Calculated properties

r2SCAN meta-GGA gives ZnPt4Ir2La2 (C2/m) a mean distance from Pt to its 9 nearest neighbours of 2.830 Å and a mean distance from Ir to its 9 nearest neighbours of 2.804 Å.